| crystal | space group | system | theory | remark | result |
|---|---|---|---|---|---|
| ordered MgSe0.5S0.5 | R-3m | - | HSE06 hybrid DFT | - | computed least direct gap 3.73 eV |
| Cu2In2Se3S | C2 | - | r2SCAN+rVV10 | - | volume 23 Å³ per atom |
| Pt3Sn2Sb | Cmcm | - | r2SCAN meta-GGA | - | shear modulus 45 GPa; Young's modulus 123 GPa |
| ZrIrZn | Cmcm | - | r2SCAN meta-GGA | - | elongation of the equilibrium shape 1.11; flatness of the equilibrium shape 1.144; share of the equilibrium shape on its main form of face 30 %; mean surface energy of the equilibrium shape 1.85 J/m²; formation energy of a 5 nm particle -0.559 eV per atom; sphericity of the equilibrium shape 0.94 |
| Ba3Y2O6 | I4/mmm | cobalt at the yttrium position (Co_Y) | r2SCAN, against HSE06's band edges | - | defect's donor level, below the conduction-band bottom 2.57 eV; defect's acceptor level, above the valence-band top 2.20 eV; defect's deepest level, from the nearer band edge 1.78 eV; peak of the defect's emission 1.09 eV; defect's classical barrier to capture 0.27 eV |
| LiNiSbO4 | P4122 | - | r2SCAN+U | - | density 5.35 g/cm³; energy above competing phases -6 meV/atom |
| TlAg7Ga8O16 | P1 | - | r2SCAN meta-GGA | - | electronic permittivity by r2SCAN 4.73 |
| Ca2SnGe2 (110) surface | P4/mbm | - | r2SCAN meta-GGA | - | work function 3.6 eV |
| Na2Sn4O9 (10-14) surface | P-3c1 | - | HSE06, as a correction to r2SCAN | about 1.9 eV less on a face of like energy | electron affinity by HSE06 4.84 eV; ionisation energy by HSE06 at the most stable face 8.31 eV |
| Sc3ZnO | Pm-3m | (110) surface | r2SCAN meta-GGA | - | work function 2.8 eV |
| La2Rh3Cu | R-3m | - | r2SCAN meta-GGA | - | density 9.80 g/cm³; energy above competing phases 11 meV/atom; cohesive energy 5.31 eV/atom; states at Fermi level 0.53 per eV per atom |
| Sn3As2Te2S4 | R-3m | scheme: MBD-FI, parts: layers | HSE06+MBD-FI (on r2SCAN+rVV10's structures) | - | exfoliation energy in HSE06+MBD-FI 14.7 meV/Å² |
| Ga2V4O9 | P-3c1 | - | r2SCAN+rVV10 | - | shear modulus 96 GPa; Young's modulus 253 GPa |
| natisite-type Li2TiSiO5 (001) surface | - | - | HSE06, as a correction to r2SCAN+rVV10 | - | ionisation energy by HSE06 6.33 eV; electron affinity by HSE06 1.06 eV |
| chalcopyrite BeSnAs2 | I-42d | - | DD-r2SCANH with spin-orbit coupling | - | excess of the least direct gap over the band gap by DD-r2SCANH 0.20 eV |
| LaTe3 | Cmcm | - | r2SCAN+rVV10 | - | elongation of the equilibrium shape 1.02; flatness of the equilibrium shape 3.11; share of the equilibrium shape on its main form of face 57 %; mean surface energy of the equilibrium shape 0.35 J/m²; formation energy of a 5 nm particle -1.141 eV per atom; sphericity of the equilibrium shape 0.74 |
| Mn3Al10 | P63/mmc | - | r2SCAN meta-GGA | - | magnetic moment 0.0 μB per atom |
| Ba2CaAs2 | Cmcm | - | r2SCAN+rVV10 | - | formation energy -1.4 eV per atom |
| TmAgPb | P-62m | - | r2SCAN meta-GGA | 4f moments left out | magnetic moment 0.0 μB per atom |
| L12 ZrPt3 (111) surface | - | - | r2SCAN meta-GGA | - | surface energy 1.8 J/m² |
| LiRh31 | Pm-3m | element: Li | r2SCAN, harmonic | - | root-mean-square displacement of Li along one axis at 298 K by r2SCAN 0.096 Å |
| TaMoN | P4/nmm | - | DFT-LDA | - | shear modulus 191 GPa; Young's modulus 483 GPa |
| Heusler Fe2CrAl | - | - | r2SCAN meta-GGA | - | spin polarisation of the current, negative for the minority spin 0.00 %; lowest plasma frequency of any direction 3.45 eV; highest plasma frequency of any direction 3.45 eV; resistivity times mean free path 14.4 10⁻¹⁶ Ω m²; resistivity times mean free path, along the best axis 14.4 10⁻¹⁶ Ω m²; resistivity times mean free path, along the worst axis 14.4 10⁻¹⁶ Ω m² |
| Sc2Ti2O7 | C2/m | - | HSE06 hybrid DFT | - | computed least direct gap 5.67 eV; density 3.45 g/cm³; energy above competing phases 0 meV/atom |
| YZrO3 | C2 | - | r2SCAN meta-GGA | - | density 5.48 g/cm³; energy above competing phases 87 meV/atom; cohesive energy 7.24 eV/atom |
| Bi8Cd16Sb7PO48 | R3 | - | r2SCANh | - | formation energy -1.4 eV per atom |
| FeVMoO7 | P-1 | (010) surface, on: anion | r2SCAN+U | - | adsorption energy of H on an anion -0.56 eV |
| Au2Ge (110) surface | Cmmm | - | r2SCAN meta-GGA | - | work function 4.8 eV |
| Hg2InBi5 | Cm | (001) surface | RPBE | - | surface energy 0.0 J/m² |
| KPt2Te3 | R-3m | - | r2SCAN+rVV10 | - | shear modulus 16 GPa; Young's modulus 40 GPa |
| ordered Sb2Se1.5S1.5 | P21/m | neutral vacant selenium site (Va_Se), Se-rich | r2SCAN+rVV10 | - | formation energy 1.8 eV |
| Sr16Ni15PdO48 | Cm | - | r2SCAN+U | - | density 5.40 g/cm³; energy above competing phases 2 meV/atom |